compound & space group & theory & remark & ΔE$_f$ [eV/atom] & measured \\
\hline
orthorhombic ordered WSe$_{1.5}$Te$_{0.5}$ & Pmc2$_1$ & LDA & doubtful: it includes the strain energy of another functional's geometry & -0.44 & - \\
rhombohedral InGaO$_3$ & R3c & PBEsol & - & -1.75 & - \\
delafossite PdCoO$_2$ & R$\bar{3}$m & PBEsol & - & -0.93 & - \\
orthorhombic NiAsP & Pca2$_1$ & AM05 & doubtful: it includes the strain energy of another functional's geometry & -0.36 & - \\
orthorhombic KLaC$_2$O$_6$ & Pmn2$_1$ & PBE & doubtful: it includes the strain energy of another functional's geometry & -2.19 & - \\
Pt2Pd4Si3 & Amm2 & TPSS & doubtful: it includes the strain energy of another functional's geometry & -0.72 & - \\
orthorhombic Zn$_3$Se$_2$S & Imm2 & PET-OMAD-S+D3(BJ) (machine-learned potential) & - & -0.69 & - \\
rhombohedral InSe & R3m & r2SCAN+D3(BJ) & doubtful: it includes the strain energy of another functional's geometry & -0.66 & formation enthalpy = -118 kJ/mol, or -0.6115 eV/atom (rhombohedral, 298 K) \\